Mg4O16Te3W (C2) by DFT-PBEsol -> energy of mixing ΔE_mix (reference states: MgWO4 and MgTeO4, both in space group P2/c) -2.933 meV per atom